LDA gives TiMn2B6 (space group R-3m) a density of states within about 0.4 eV of the Fermi level of 0.474 states/eV per atom, a spin polarisation near the Fermi level of -3.98 % and a largest spin moment on one atom of 1.673 μB. GFN1-xTB (tight binding) gives cubic Si₇C (space group P4̄3m, #215) a density of states within about 0.4 eV of the Fermi level of 0.212 states/eV per atom. PBE predicts that a carbon-on-nitrogen substitution (C_N) in rock-salt ZrN (space group Fm3̄m, #225) (25% C) has a density of states within about 0.4 eV of the Fermi level of 0.292 states/eV per atom. AM05 predicts that Fe substituting for Pt (next to 4 Co, 4 Ni and 4 Pt) in MnCoPt3Ni3 (space group P4mm) (16.7% Fe) has a density of states within about 0.4 eV of the Fermi level of 1.102 states/eV per atom, a spin polarisation near the Fermi level of -37.15 %, a net spin moment of the cell of 18.58 μB and a largest spin moment on one atom of 3.255 μB. LDA gives O substituting for N (next to 6 V) in TaV2N3 (space group P-6m2) (16.7% O) a density of states within about 0.4 eV of the Fermi level of 0.279 states/eV per atom. WC predicts that trigonal MnCo₂ (space group P3̄m1, #164) has a density of states within about 0.4 eV of the Fermi level of 1.518 states/eV per atom. LDA gives a neutral vacant carbon site (Va_C) in trigonal GeSi₄C (space group P3m1, #156) (24-atom cell) (remark: doubtful) a density of states within about 0.4 eV of the Fermi level of 0.188 states/eV per atom. PBE gives rhombohedral Zr₂CN (space group R3̄m, #166) a density of states within about 0.4 eV of the Fermi level of 0.247 states/eV per atom.